Computed values

Compound; Space group; Theory; ΔE (vs. P21/c phase) [meV/atom]
Sr2GeO4 (strontium orthogermanate); P21/m; PET-MAD-S 1.6+D3(BJ) (machine-learned potential); 70.76